Calculated properties

| Compound | Case | Method | Remark | Lowest unoccupied level of the slab (after the step, with any gaseous product gone, relative to vacuum) [eV] |
|---|---|---|---|---|
| (0001) surface of β-Si₃N₄ covered with NH₂ (6.0 nm⁻²) and NH (6.0 nm⁻²) | reaction N-SiH(NMe2)2* + NH2 → N-SiH(NMe2)(NMeCH2)* + NH3 (hydrogen abstraction by a radical; following N-H* + SiH(NMe2)3 → N-SiH(NMe2)2* + HNMe2; the grafted Si is bonded to one NH of the surface), 1.50 nm² supercell | HSE06-D3(BJ)//r2SCAN+rVV10 | - | -0.94 |
| a-SiO₂ with 4.1 F atoms/nm² | etch step (*O)SiF3 + COF2(g) → *OCOF + SiF4(g) (COF2 breaking the last Si-O back bond; once the site has reacted with 2 HF), at the Si atom initially coordinated to three F at 1.56, 1.57 and 1.57 Å and one O at 1.60 Å, breaking the 1.60 Å bond, 1.45 nm² supercell | r2SCAN+rVV10 | one edge is a state of the slab's back; one patch of a glass that a learned potential made; one site of one small amorphous model; the surface is metastable, as it has a lower form | -2.28 |
| H-terminated Si₀.₅Ge₀.₅(100)-(2×1) with one H per dimer atom | etch step (*Ge)2(*SiH)Ge• + C2F6(g) → (*Ge)2(*SiH)GeF + CF3(CF2)(g) (the dangling bond taking F from C2F6), 1.22 nm² surface cell | HSE06-D3(BJ)//r2SCAN+rVV10 | its k-points omit Γ, so the gap may be too wide; one random arrangement of the alloy | -3.56 |
| α-Al₂O₃(0001) bearing 15.3 bridging OH per nm² (hydroxylated) | reaction O-InMe2* + H2O → O-InMe(OH)* + CH4 (co-reactant's ligand exchange; following O-H* + InMe3 → O-InMe2* + CH4; the grafted In is bonded to one O and one OH of the surface), 1.37 nm² supercell | HSE06-D3(BJ)//r2SCAN+rVV10 | - | -1.02 |
| H-covered Ge(111) with one adatom bound to each topmost Ge | etch step (*Ge)SiH2Cl + HF(g) → *GeH + SiH2ClF(g) (HF breaking the last Si-Ge back bond), 1.25 nm² surface cell | HSE06-D3(BJ)//r2SCAN+rVV10 | its k-points omit Γ, so the gap may be too wide | -3.05 |
| otherwise clean GaP(110) | reaction C2H5* + H* → C2H6(g) (recombinative desorption) at two bonded surface atoms (Ga-C2H5 and P-H), 1.25 nm² cell | HSE06-D3(BJ)//r2SCAN+rVV10 | its k-points omit Γ, so the gap may be too wide | -3.69 |